DFT results

Crystal, System, Theory, Remark, E_upright/heaped − E_flat [eV]
"Mn_5/β-Si3N4(10-10) with surface NH2 and NH densities of 4.5 and 4.5 nm⁻², respectively", unreacted with the surface, DFT-PBEsol, the same calculation in r2SCAN+rVV10 missed its lab check; the flat form isn't level, -0.99